First-principles data

Q: What does HSE06 give for Na2LiSbS4 (space group P-42m)?
A: The calculated smallest direct gap is 4.118 eV.

Q: What does PBEsol give for TiTaAuC (space group R3m)?
A: The density of states within about 0.2 eV of the Fermi level is 0.360 states/eV per atom, the mean Fermi velocity is 2.454 10⁵ m/s, the shear modulus (Hill average) is 78.23 GPa, the Young's modulus (Hill average) is 207.7 GPa, the elastic constant C11 is 318.7 GPa and the elastic constant C12 is 122.3 GPa.